Simulation summary

With r²SCAN+rVV10 with HSE06 band edges, we obtain for the point defect N_{i} in FeOCl-type titanium nitride bromide (remark: further charges may be stable) a zero phonon line (hole capture at charge -1) of 1.01 eV, a relaxation energy (hole capture at charge -1) of 0.79 eV, a mean phonon energy (hole capture at charge -1) of 60 meV and a classical barrier to nonradiative capture (hole capture at charge -1) of 0.02 eV.
Calculations on Li on Sr's site in Sr6ZrO8 (Fm-3m) with r²SCAN with HSE06 band edges yield a zero phonon line (electron capture at charge 0) of 4.13 eV, a relaxation energy (electron capture at charge 0) of 1.14 eV, a mean phonon energy (electron capture at charge 0) of 44 meV, a lower bound on the Huang Rhys factor (electron capture at charge 0) of 25.6, a classical barrier to nonradiative capture (electron capture at charge 0) of 1.97 eV and an emission peak if radiative (electron capture at charge 0) of 2.99 eV.
With r²SCAN with HSE06 band edges, we obtain for the point defect Pt_{Si} in quartz (silicon(IV) oxide) (No. 154) a zero phonon line (electron capture at charge 0) of 4.08 eV, a relaxation energy (electron capture at charge 0) of 1.06 eV, a mean phonon energy (electron capture at charge 0) of 88 meV, a lower bound on the Huang Rhys factor (electron capture at charge 0) of 12.0, a classical barrier to nonradiative capture (electron capture at charge 0) of 2.15 eV and an emission peak if radiative (electron capture at charge 0) of 3.02 eV.
Calculations on Mo on V's site in α-Mg2V2O7 (P21/c) (site 4e at 0.36 0.74 0.03) with r²SCAN with HSE06 band edges (remark: further charges may be stable) yield a zero phonon line (hole capture at charge 0) of 3.63 eV, a relaxation energy (hole capture at charge 0) of 0.57 eV, a mean phonon energy (hole capture at charge 0) of 91 meV, a lower bound on the Huang Rhys factor (hole capture at charge 0) of 6.2, a classical barrier to nonradiative capture (hole capture at charge 0) of 4.16 eV and an emission peak if radiative (hole capture at charge 0) of 3.07 eV.